Simulation summary

* cubic Rh (Fm3̄m), randomly located carbon interstitial defects (C_i), 2.9 per 100 lattice sites: DFT (PBEsol) atomic RMSD from ideal lattice sites 0.05 Å, largest principal strain against the perfect crystal at equal volume (in any cell, uncertain by up to 2 points) 0.1 %, average number of Rh neighbors per interstitial atom 6
* cubic NiSi₂ (Fm3̄m), Ge randomly substituted for Si, 5.8 per 100 lattice sites, or 9% of the Si sites: DFT (PBEsol) atomic RMSD from ideal lattice sites 0.04 Å, largest principal strain against the perfect crystal at equal volume (in any cell, uncertain by up to 2 points) 0.5 %
* cubic Al (Fm3̄m), Si randomly substituted for Al, 2.9 per 100 lattice sites: DFT (PBEsol) atomic RMSD from ideal lattice sites 0.02 Å, largest principal strain against the perfect crystal at equal volume (in any cell, uncertain by up to 2 points) 1.7 %
* cubic AlRh (Pm3̄m), randomly located hydrogen interstitial defects (H_i), 11.8 per 100 lattice sites: DFT (PBEsol) atomic RMSD from ideal lattice sites 0.10 Å, largest principal strain against the perfect crystal at equal volume (in any cell, uncertain by up to 2 points) 2.6 %, average number of Al neighbors per interstitial atom 1.6, average number of Rh neighbors per interstitial atom 2
* cubic AlMo₃ (Pm3̄n), atomic site-swapping disorder, long-range order parameter 0.75, where 1 is ordered and 0 random: DFT (PBEsol) atomic RMSD from ideal lattice sites 0.03 Å, largest principal strain against the perfect crystal at equal volume (in any cell, uncertain by up to 2 points) 0.1 %
* tetragonal Mo₂N (I4₁/amd), Cl randomly substituted for N, 12.0 per 100 lattice sites, or 36% of the N sites: DFT (PBEsol) (remark: the perfect host distorts too; even the perfect host changes shape in PBEsol, so it may not keep this structure; the lattice partly rebuilt itself on relaxing; a cell changed shape, which a film might not allow; not fully relaxed) atomic RMSD from ideal lattice sites 0.63 Å, largest principal strain against the perfect crystal at equal volume (in any cell, uncertain by up to 2 points) 10.7 %
* cubic AlRu (Pm3̄m), randomly located nitrogen interstitial defects (N_i), 11.8 per 100 lattice sites: DFT (PBEsol) atomic RMSD from ideal lattice sites 0.19 Å, largest principal strain against the perfect crystal at equal volume (in any cell, uncertain by up to 2 points) 1.5 %, average number of Al neighbors per interstitial atom 2, average number of Ru neighbors per interstitial atom 3.9
* orthorhombic NiSi (Pnma), randomly located oxygen interstitial defects (O_i), 3.1 per 100 lattice sites: DFT (PBEsol) (remark: a cell changed shape, which a film might not allow) atomic RMSD from ideal lattice sites 0.15 Å, largest principal strain against the perfect crystal at equal volume (in any cell, uncertain by up to 2 points) 4.4 %, average number of Si neighbors per interstitial atom 2, average number of Ni neighbors per interstitial atom 3
* trigonal Ta₂N (P3̄m1), H randomly substituted for N, 3.0 per 100 lattice sites, or 9% of the N sites: DFT (PBEsol) atomic RMSD from ideal lattice sites 0.02 Å, largest principal strain against the perfect crystal at equal volume (in any cell, uncertain by up to 2 points) 0.8 %
* cubic Mo₃Si (Pm3̄n), Si randomly substituted for Mo, 6.2 per 100 lattice sites, or 8% of the Mo sites: DFT (PBEsol) atomic RMSD from ideal lattice sites 0.08 Å, largest principal strain against the perfect crystal at equal volume (in any cell, uncertain by up to 2 points) 0.7 %
* cubic W (Im3̄m), Al randomly substituted for W, 6.0 per 100 lattice sites: DFT (PBEsol) atomic RMSD from ideal lattice sites 0.03 Å, largest principal strain against the perfect crystal at equal volume (in any cell, uncertain by up to 2 points) 0.1 %
* orthorhombic AlY (Cmcm), atomic site-swapping disorder, long-range order parameter 0.00, where 1 is ordered and 0 random: DFT (PBEsol) (remark: even the perfect host changes shape in PBEsol, so it may not keep this structure; the lattice partly rebuilt itself on relaxing; a cell changed shape, which a film might not allow) atomic RMSD from ideal lattice sites 1.5 Å, largest principal strain against the perfect crystal at equal volume (in any cell, uncertain by up to 2 points) 18.8 %